Computed values

Crystal; System; Functional; Remark; Harmonic O-H stretch wavenumber [cm-1]; O-H bond length [Å]; Bader charge of H [e]
H interstitial in an amorphous In-Si mixed oxide (In:Si = 14:1 by moles of metal); +1 charge state, OH with O bonded to In×3 (2.17/2.17/2.19 Å), d(H···O) = 1.53 Å to the next O; DFT (r2SCAN); "a learned potential made the glass; this method's wavenumbers just missed their lab check"; 2802; 1.012; 0.65
H interstitial in amorphous In-Sn-Zn-O (In:Sn:Zn = 4:1:1); total charge -1, hydroxyl O with neighbours Sn (2.09 Å) and In (2.27 Å), 2.06 Å between H and the next O; DFT (r2SCAN); "a learned potential made the glass; this method's wavenumbers just missed their lab check"; 3494; 0.979; 0.61
H interstitial in amorphous In-Al-Zn-O (In:Al:Zn = 3:1:2); -1 charge state, OH with O bonded to In×3 (2.17/2.21/2.36 Å), d(H···O) = 1.83 Å to the next O; DFT (r2SCAN); "a learned potential made the glass; this method's wavenumbers just missed their lab check"; 3366; 0.982; 0.59
interstitial H in amorphous In-Ga-Mg oxide (In:Ga:Mg = 1:1:1); charge +1, as a hydroxyl whose O is bonded to Ga at 1.84 Å, In at 2.12 Å, with the next O 1.55 Å from H; DFT (r2SCAN); "a learned potential made the glass; this method's wavenumbers just missed their lab check"; 2692; 1.015; 0.63
interstitially incorporated H in amorphous In–Ga–Sn–Zn–O (atomic ratio In:Ga:Sn:Zn = 2:1:1:2); in charge state -1, bonded as H–O(Sn)(In)2 with O–Sn 2.13 Å and O–In 2.24, 2.57 Å, next O 1.67 Å from H; DFT (r2SCAN); "a learned potential made the glass; this method's wavenumbers just missed their lab check"; 2943; 1.004; 0.61
H interstitial in amorphous Ga-Sn-Zn-O (Ga:Sn:Zn = 1:2:4); total charge +1, hydroxyl O with neighbours Zn (2.02 Å) and Sn (2.07 Å), 1.71 Å between H and the next O; DFT (r2SCAN); "a learned potential made the glass; this method's wavenumbers just missed their lab check"; 3394; 0.979; 0.60